Crystal & Space group & System & Method & Remark & Result \\
\hline
TaN & P-62m & Ru on Ta's site, the lowest of the inequivalent sites, rich limits set by the pure elements or spontaneous vacancies, ignoring other compounds & RPBE on r2SCAN geometries & not checked against measurements; may not be converged with the cell's size & solution energy of Ru under Ta-rich conditions, relative to bulk Ru 3.06 eV; solution energy of Ru under N-rich conditions, relative to bulk Ru 1.09 eV \\
a-SiOₓ, x = 1.75, with a single Co interstitial & - & q = +2 e, Fermi level in mid-gap, arithmetic mean over the global-minimum sites of the cells & DFT (r2SCAN) & not checked against measurements; the glass is a bond-switching model & heat of solution relative to bulk Co 5.16 eV; E_sol (ref. free Co atom) 0.53 eV \\
TiAlN2 & No. 141 & V_Ti–S complex, S coordinated by 2 N, one Al_Ti antisite, vacancy formation included, S from H2S releasing H2, removed Ti referenced to elemental Ti & r2SCAN+rVV10 on rescaled r2SCAN geometries & not checked against measurements & energy of solution ΔE_sol (ZPE not included) 7.17 eV; heat of solution with the ZPE correction calculated in r2SCAN 7.11 eV \\
Ta4N5 & No. 87 & Pt_Ta, chemical potentials bounded by the elemental phases or spontaneous vacancy formation, competing compounds not considered & PBEsol on r2SCAN geometries & not checked against measurements & solution energy of Pt under Ta-rich conditions, relative to bulk Pt 5.80 eV; solution energy of Pt under N-rich conditions, relative to bulk Pt 2.96 eV \\
trimolybdenum silicide & No. 223 & Al_i & optB86b-vdW on r2SCAN geometries & not checked against measurements; it pushes an atom of Si off its site & heat of solution of Al from bulk aluminum 5.72 eV \\
glassy GeS2 & - & one HF molecule, lowest-energy site in one cell, centered 2.52 Å from the nearest atom of the pristine glass, shortest contact H–S 1.92 Å & r2SCAN+rVV10 & not checked against measurements; a learned potential made the glass & solution energy (relative to the free gas, negative if bound) -0.68 eV; vibrational zero-point contribution to the solution energy E_sol 0.04 eV \\
dimolybdenum carbide & No. 60 & Ag_Mo & DFT (r2SCAN) & not checked against measurements & dissolution energy of Ag with elemental bulk Ag and Mo as reference states 2.80 eV \\
tungsten mononitride & No. 221 & Rh_W, chemical potentials bounded by the elemental phases or spontaneous vacancy formation, competing compounds not considered & optB86b-vdW on r2SCAN geometries & not checked against measurements & solution energy of Rh under W-rich conditions, relative to bulk Rh 2.13 eV; solution energy of Rh under N-rich conditions, relative to bulk Rh 1.04 eV \\
Ta5N6 & No. 193 & Pd_i & PBEsol on r2SCAN geometries & not checked against measurements & heat of solution of Pd from bulk palladium 3.99 eV \\
ditungsten carbide & No. 162 & Ge_C, lowest-energy inequivalent site, rich limits bounded by the elemental phases or spontaneous vacancy formation, competing compounds not considered & RPBE on r2SCAN geometries & not checked against measurements & solution energy of Ge under W-rich conditions, relative to bulk Ge 4.59 eV; solution energy of Ge under C-rich conditions, relative to bulk Ge 4.70 eV \\
amorphous TiSi2O6 & - & one CO2 molecule, at one cell's lowest site, centred 2.92 Å from the nearest atom of the undisturbed glass, closest contact O to O 2.80 Å & r2SCAN+rVV10 & not checked against measurements; a learned potential made the glass; for the intact gas, which may also react with the glass & solution energy (relative to the free gas, negative if bound) -0.47 eV; vibrational zero-point contribution to the solution energy E_sol 0.03 eV \\
hafnium carbide & No. 225 & W_i & RPBE on r2SCAN geometries & not checked against measurements & heat of solution of W from bulk tungsten 9.65 eV \\
interstitial Ni in a-SiCN:H with 21 at.% H & - & q = -1 e, Fermi level in mid-gap, arithmetic mean over the global-minimum sites of the cells & PBEsol on r2SCAN geometries & not checked against measurements; the glass is a bond-switching model; the guest binds to a flaw of the glass in some cells; the glass settled further in some cells & heat of solution relative to bulk Ni 0.86 eV; E_sol (ref. free Ni atom) -4.60 eV \\
amorphous SrTiO3 with one added Ni atom & - & q = +1 e, Fermi level in mid-gap, arithmetic mean over the global-minimum sites of the cells & HSE06 on r2SCAN geometries & not checked against measurements; a learned potential made the glass & E_sol (ref. free Ni atom) -3.47 eV \\
amorphous La2O3 with one added Ir atom & - & q = +1 e, Fermi level in mid-gap, arithmetic mean over the global-minimum sites of the cells & r2SCAN+rVV10 on r2SCAN geometries & not checked against measurements; a learned potential made the glass; the glass settled further in some cells & heat of solution relative to bulk Ir 1.36 eV; E_sol (ref. free Ir atom) -6.21 eV \\
an extra Co atom in amorphous As2Se3 & - & charge +1, Fermi level at mid-gap, mean over cells' lowest sites & DD-PBE0 on r2SCAN geometries & not checked against measurements; a learned potential made the glass; the guest binds to a flaw of the glass in some cells & E_sol (ref. free Co atom) -4.08 eV \\